VNb5N6 (vanadium niobium nitride) [P-6m2], -1% biaxial strain in the (11-20) plane by DFT-PBE → density of states within about 0.4 eV of the Fermi level 0.279 states/eV per atom, energy relative to the unstrained cell 4.433 meV/atom, mean in-plane stress, positive in tension -6.666 GPa
PbHg3Se2Te2 [Cm] by PW91 (remark: doubtful: it includes the strain energy of another functional's geometry) → energy of formation -0.20 eV/atom